r2SCAN+rVV10 gives an α-In2Se3-type monolayer of In2SeTe2 (Se-In-Te-In-Te from the bottom) (the polar form is the one with its fourfold metal below, uniform polarization reversal at fixed lattice, starting with the fourfold metal below and sixfold above, s is the path length over all atoms) (remark: not checked against measurements; rough, as the gap is nearly or fully closed) a change in electrostatic potential from the vacuum below to the vacuum above at s = 0.4 Å along the path of -0.81 V, a change in electrostatic potential from the vacuum below to the vacuum above at s = 0.81 Å along the path of -0.75 V, a change in electrostatic potential from the vacuum below to the vacuum above at s = 1.22 Å along the path of -0.64 V, a change in electrostatic potential from the vacuum below to the vacuum above at s = 1.62 Å along the path of -0.48 V, a change in electrostatic potential from the vacuum below to the vacuum above at s = 2.03 Å along the path of -0.26 V and a change in electrostatic potential from the vacuum below to the vacuum above at s = 2.44 Å along the path of 0.03 V.